Simulation summary

Q: What does optB86b-vdW give for rhombohedral Na₂Hg₂Te₃ (R3̄m, no. 166)?
A: The E_exfol is 25.3 meV Å⁻².

Task: estimate the r2SCAN+rVV10 result for 2H-SnS2 (P-3m1).
Answer: E_exfol 16.1 meV Å⁻², IP of the freestanding monolayer 7.11 eV, 2D magnetization M2D of a freestanding layer 0 μB per nm², theoretical offset of the lowest direct gap above the band gap Eg in a free-standing single layer 0.26 eV and theoretical Eg(monolayer) − Eg(bulk) 0.22 eV

Task: estimate the r2SCAN+rVV10 result for monoclinic Bi₂Sb₂TeSe₅ (Pm, no. 6).
Answer: E_exfol 19.1 meV Å⁻², IP of the freestanding monolayer 5.68 eV, 2D magnetization M2D of a freestanding layer 0 μB per nm², theoretical offset of the lowest direct gap above the band gap Eg in a free-standing single layer 0.32 eV and theoretical Eg(monolayer) − Eg(bulk) 0.53 eV

Q: What does r2SCAN+D4 give for TeSe2 (P-3m1) (orbitals: Se Te)?
A: The E_exfol is 17.7 meV Å⁻², the Se s-projected share of the highest occupied states of the isolated monolayer is 0.00 %, the Se p-orbital character of the VBM in the freestanding monolayer is 85 %, the Te s-projected share of the highest occupied states of the isolated monolayer is 13 %, the Te p-orbital character of the VBM in the freestanding monolayer is 0.00 % and the relative Se-s weight at the conduction band edge of the isolated layer is 12 %.